Computed values

Compound, System, Theory, Remark, Result
reaction Ru(Me-amd)2(CO)2* → Ru(CH3NC(CH3)NCH2)(Me-amd)(CO)2* + H* on Ru(0001) precovered with 5.0 O per nm², "1.59 nm² cell, Me-amd: N,N'-dimethylacetamidinate", harmonic transition-state theory on optB88-vdW//rev-vdW-DF2, "the same calculation in rev-vdW-DF2 missed its lab check on clean surfaces' barriers; may be too fast, as any rise to the separated fragments isn't counted", "log10 of the forward rate coefficient in s⁻¹ at 200 °C 5.4; log10 of the forward rate coefficient in s⁻¹ at 300 °C 6.8; log10 of the forward rate coefficient in s⁻¹ at 400 °C 7.7; log10 of the reactive sticking coefficient at 300 °C, neglecting site blocking by the layer 0.0"
reaction Co(Me-amd)* + H* → Co* + HMe-amd* on Si-terminated CoSi2(111), "HMe-amd: N,N'-dimethylacetamidine, Me-amd: N,N'-dimethylacetamidinate", harmonic transition-state theory on optB88-vdW//rev-vdW-DF2, "the same calculation in rev-vdW-DF2 missed its lab check on barriers; only an estimate, as no saddle converged", log10 of the forward reaction rate per site in s⁻¹ at unit coverages and 200 °C 0.6; log10 of the forward reaction rate per site in s⁻¹ at unit coverages and 300 °C 2.8; log10 of the forward reaction rate per site in s⁻¹ at unit coverages and 400 °C 4.3; log10 of the reverse reaction rate per site in s⁻¹ at unit coverages and 300 °C 9.3